Simulation summary

We ran HISS on the (0 0 1) face of Ti$_{6}$Ru$_{5}$Ir intermetallic (Immm, No. 71) (t$_{film}$ = 6.5 Å) and found that its vacuum work function is 4.60 eV.

We ran r²SCAN on the (1 0 0) face of CeNi$_{2}$Si$_{2}$ (cerium nickel silicide) (I4/mmm, No. 139) (t$_{film}$ = 6.0 Å) (remark: doubtful) and found that its vacuum work function is 3.83 eV.

We ran HSE on the (110) surface of Mn3Fe4 (C2/m) (7.6 Å film) (remark: doubtful) and found that its vacuum work function is 4.22 eV.

We ran r2SCAN+SOC on the (1 0 0) face of W$_{2}$RuPt intermetallic (I4/mmm, No. 139) (t$_{film}$ = 3.9 Å) and found that its vacuum work function is 4.54 eV.

When the (1 0 0) face of Zr$_{2}$Co$_{2}$Al intermetallic (Immm, No. 71) (t$_{film}$ = 4.0 Å) is calculated with DFT-LDA, the vacuum work function is 4.35 eV.

We ran PBEsol+D3(BJ) on a trirutile Bi$_{2}$MgO$_{6}$(0 0 1) slab (t$_{film}$ = 9.8 Å) and found that its vacuum work function is 6.62 eV.

When the (1 1 0) face of Ca$_{2}$PtAu intermetallic (P2$_{1}$/m, No. 11) (t$_{film}$ = 10.2 Å) is calculated with GGA-PBEsol, the vacuum work function is 4.00 eV.

When the (010) surface of SrPd2Al (Pmmn) (13.8 Å film) is calculated with mBEEF, the vacuum work function is 3.62 eV.

We ran MS-PBEl on Te replacing S (Te$_\text{S}$) (site 2 of 4) in a sheet of Mo$_{3}$TaS$_{4}$Se$_{4}$ (on 1 of 12 sublattice sites) (remark: doubtful) and found that its vacuum work function is 5.31 eV.

We ran GGA-PBEsol on the (110) surface of MgLaAgIn (F-43m) (10.3 Å film) and found that its vacuum work function is 3.58 eV.

When the (11$\bar{2}$0) face of Ba$_{3}$Au intermetallic (R$\bar{3}$m, No. 166) (t$_{film}$ = 13.8 Å) is calculated with GGA-PBEsol, the vacuum work function is 2.48 eV.

We ran HSE on the (11$\bar{2}$0) face of ThCd$_{2}$ intermetallic (P6/mmm, No. 191) (t$_{film}$ = 12.5 Å) and found that its vacuum work function is 4.00 eV.

We ran r²SCAN on the (1 0 0) face of CeNi$_{2}$P$_{2}$ (cerium nickel phosphide) (I4/mmm, No. 139) (t$_{film}$ = 3.9 Å) and found that its vacuum work function is 3.56 eV.

We ran r²SCAN on the (1 0 0) face of ThFe$_{2}$Si$_{2}$ (thorium iron silicide) (I4/mmm, No. 139) (t$_{film}$ = 8.0 Å) (remark: doubtful: a missing or small moment may come from starting with too little spin, or none) and found that its vacuum work function is 4.26 eV.

When a film, in (010) orientation, of Mg$_{2}$ZnSi (magnesium zinc silicide) (around 8 Å in thickness, indices relative to the ordered structure's axes, outermost Mg exchanged for Ca) is calculated with AM05, the vacuum work function is 2.47 eV.

When the (1 1 0) face of Hf$_{3}$RuPd$_{2}$ intermetallic (P4/mmm, No. 123) (t$_{film}$ = 4.5 Å) is calculated with GGA-PBEsol, the vacuum work function is 3.87 eV.

We ran GGA-PBEsol on a Sc$_{3}$SbSe$_{2}$(0 1 0) slab (C2/c, No. 15) (t$_{film}$ = 17.6 Å) and found that its vacuum work function is 3.81 eV.

When the (0 0 1) face of TaPd$_{3}$ intermetallic (P2$_{1}$/m, No. 11) (t$_{film}$ = 9.0 Å) is calculated with DFT-LDA, the vacuum work function is 4.99 eV.

We ran SG4 on the (10-10) surface of Ca3NiIn3Ge2 (P-62m) (12.6 Å film) and found that its vacuum work function is 3.11 eV.

We ran WC on the (1 0 1) face of CrCuAl intermetallic (P4/nmm, No. 129) (t$_{film}$ = 8.3 Å) and found that its vacuum work function is 4.09 eV.

We ran HSEsol on the (010) surface of Sc6SiSe3S2 (C2/m) (11.2 Å film) and found that its vacuum work function is 2.85 eV.

When a V$_{2}$SiN$_{2}$S$_{2}$(11$\bar{2}$0) slab (P$\bar{6}$m2, No. 187) (t$_{film}$ = 4.5 Å) is calculated with r²SCAN, the vacuum work function is 5.92 eV.

We ran DFT-LDA on the (1 0 0) face of Ti$_{2}$WB$_{2}$ (titanium tungsten boride) (P4/mbm, No. 127) (t$_{film}$ = 9.0 Å) and found that its vacuum work function is 4.12 eV.

When a film, in (100) orientation, of Zr$_{2}$ZnAl intermetallic (~11 Å thick ({110} of the parent tetragonal lattice)) is calculated with GGA-PBEsol, the vacuum work function is 3.85 eV.

We ran r²SCAN on the (010) surface of HfPdSb (Pnma) (4.4 Å film) and found that its vacuum work function is 4.20 eV.

We ran r²SCAN on a BiAlPt2Zr2(110) slab (I-42d, #122) (4.5 Å thick film) and found that its vacuum work function is 3.87 eV.

When a film, in (110) orientation, of MgLaNiAl intermetallic (around 8 Å in thickness, indices relative to the ordered structure's axes, outermost Al exchanged for In) is calculated with r²SCAN, the vacuum work function is 4.07 eV.

We ran r²SCAN on the (10$\bar{1}$0) face of AgCrTe$_{2}$ (silver chromium telluride) (R$\bar{3}$m, No. 166) (t$_{film}$ = 4.5 Å) and found that its vacuum work function is 4.92 eV.

We ran HSE on the (1 0 0) face of HfZrAg intermetallic (P4/nmm, No. 129) (t$_{film}$ = 7.7 Å) and found that its vacuum work function is 3.36 eV.

We ran rVV10 on a two-dimensional structure of VZr$_{2}$S$_{4}$Te$_{2}$ (Cm, No. 8) (2L) (remark: doubtful) and found that its vacuum work function is 5.54 eV.

When the (001) surface of Ti3Ga2N (P4132) (10.2 Å film) is calculated with r²SCAN, the vacuum work function is 3.79 eV.

When the (001) surface of ZrPtPd2 (Cmcm) (6.9 Å film) is calculated with GGA-PBEsol, the vacuum work function is 4.98 eV.